Simulation summary

Formula, Space group, Case, Functional, Result
Ca2Pt7CuP3, I-4m2, "neutral calcium-site vacancy (V(Ca)), 26-atom cell", r2SCAN+SOC, DOS within ~0.4 eV of E_F 0.467 states/eV per atom
TiCo6Si6, P-31m, "Sb substituting for Si (site 1 of 3), 1 in 18", HSE06, DOS within ~0.4 eV of E_F 0.228 states/eV per atom; highest spin moment of any atom 0.624 Bohr magnetons
La6Bi2AsTe3, P-1, "substitutional germanium on the bismuth site (Ge(Bi)), 1 in 6", r2SCAN+SOC, DOS within ~0.4 eV of E_F 0.425 states/eV per atom
CaLaRh4In2, P-6m2, "neutral lanthanum on the indium site (La(In)), 32-atom cell", PBEsol, DOS within ~0.4 eV of E_F 0.664 states/eV per atom